{"compound": "MgC2", "space_group": "P42/mnm, No. 136", "system": "magnesium-site gold (Au_Mg), 25% Au doping", "method": "HSE06 hybrid DFT", "calculated largest energy gap near the Fermi level [eV]": 1.734, "calculated HOMO-LUMO gap [eV]": 0.000}
{"compound": "Cs2MnSe2", "space_group": "Ibam, No. 72", "system": "neutral manganese monovacancy (V_Mn), 30-site supercell", "method": "HSE06 hybrid DFT", "remark": "not the ground state", "calculated largest energy gap near the Fermi level [eV]": 2.204, "calculated HOMO-LUMO gap [eV]": 0.401, "total spin magnetic moment of the cell [Bohr magnetons]": 23, "maximum spin magnetic moment on a single atom [Bohr magnetons]": 4.459}